Computed values

formula & symmetry & case & theory & surface energy [J/m²] \\
\hline
Au2CaGe2 & I4/mmm, no. 139 & (001) surface, top layer half a layer of Au, then Ge & r2SCAN & 0.78 \\